| Formula | Symmetry | Case | Theory | Acceptor transition level relative to the valence band maximum [eV] | Distance of the deepest charge transition level from the closer band edge [eV] | Photon energy ħω_max at the maximum of the defect emission band [eV] | Classical capture barrier [eV] |
|---|---|---|---|---|---|---|---|
| MgO2 | Pa-3 | Li on Mg's site | r²SCAN, against HSE06's band edges | 2.18 | 2.18 | 2.70 | 1.23 |